First-principles data

Compound	Symmetry	System	Method	Result
Fe3Cu	P63/mmc	-	HSE	D(E) averaged from about 0.2 eV below to about 0.2 eV above EF 0.401 states/eV per atom; spin polarization near the Fermi level -40.01 %; maximum site-projected spin moment 3.191 μB
A15 Nb3Sn	Pm-3n	-0.8% uniaxial strain along [001]	r²SCAN+D3(BJ)-ATM	D(E) averaged from about 0.2 eV below to about 0.2 eV above EF 1.312 states/eV per atom; energy relative to the unstrained structure -0.154 meV atom⁻¹; uniaxial stress σ (positive in tension) -0.521 GPa